DFT results

Task: estimate the HSE06 ΔSCF result for the mean line of the regular O atoms inside the amorphous In2O3 in a stack of all-amorphous HfO2-on-In2O3 stack (remark: one small model of the interface).
Answer: core-level O 1s binding energy (from the valence band maximum of amorphous In2O3, calibrated to one measured line) 527.44 eV

Task: estimate the rev-vdW-DF2//r2SCAN+rVV10 result for the reaction O-H* + Hf(NEtMe)4 → O-Hf(NEtMe)3* + HNEtMe (Hf(NEtMe)4 = tetrakis(ethylmethylamido)hafnium) at a full inhibitor layer of acetylacetone (enol) (bound by Hacac + OH* → C5H7O2* + H2O; 3.3 per nm²) on a-HfO2 slab with 6.7 surface OH per nm² (1.19 nm² surface unit cell) (remark: not checked against measurements; a surface atom is drawn up, over an unknown barrier; one patch of a glass that a learned potential made).
Answer: reaction energy (from the separated reactants to the adsorbed products) 0.62 eV and reaction energy (from the separated reactants to the separated products) 0.74 eV

Q: What does r2SCAN on HSE06 geometries give for the Al_N defect in wurtzite AlN (charge +1, spin 3/2, about C3v symmetry, nucleus: Al with 4 N at 1.88 to 2.12 Å and 4 Al at 2.39 to 2.61 Å, 2.39 Å from the atom with the most spin)?
A: The quadrupole coupling eQVzz/h of ²⁷Al is 8.30 MHz and the net spin on the atom (in its Voronoi cell) is 0.132 electrons.

Q: What does rev-vdW-DF2 give for the decomposition of surface-bound RhCl(PF3)2 to surface-bound Rh(PF3)2 and Cl on Rh(111) with 5.1 coadsorbed H atoms per nm² (1.57 nm² surface supercell) (remark: this method missed its lab check on clean surfaces' barriers)?
A: The energy of the transition state relative to the gas-phase reactant is -3.14 eV and the energy of the transition state less that on the clean surface, both relative to the gas is 0.11 eV.

Q: What does r2SCAN-D4//ωB97X-D3(BJ) give for gaseous Nb(NtBu)H2⁻ (triplet, anion of: (tert-butylimido)dihydridoniobium) (remark: the singlet is spin-contaminated, so the true gap is probably about twice this)?
A: The electronic energy of the singlet relative to the triplet is 0.12 eV.

Q: What does r2SCAN on r2SCAN+rVV10 geometries give for the reaction Hf-O + HCl → Hf-Cl + H-O of one molecule with one Hf-O bond in a-HfSiO4 (2 typical bonds, averaged) (remark: barely checked against measurements; a learned potential made the glass; probably about 0.2 eV too low, to judge by coupled cluster on molecules; the search is unsure in glasses with a metal; many such bonds gave no path; the molecule may have easier ways to react; at some sites the attacked bond doesn't fully break)?
A: The transition-state energy (relative to the free gas and the empty glass) is 1.06 eV.

Q: What does r²SCAN give for the Cl_S–V_S complex in tungstenite (WS2) (P6_3/mmc) (2H polytype, experimental lattice constants, charge state -1) (remark: such values missed their lab check, which had only other elements)?
A: The initial-state W 4f binding-energy shift from the perfect crystal (one atom 3.7 Å from the defect's centre) is -0.49 eV.

Q: What does r2SCAN+rVV10 give for w-GaN:Gd with Gd at 41.7% of cation sites (fully relaxed, single Ga28Gd20N48 SQS)?
A: The mean Bader charge of Ga is 1.60 e, the mean Bader charge of Gd is 1.87 e and the mean Bader charge of N is -1.71 e.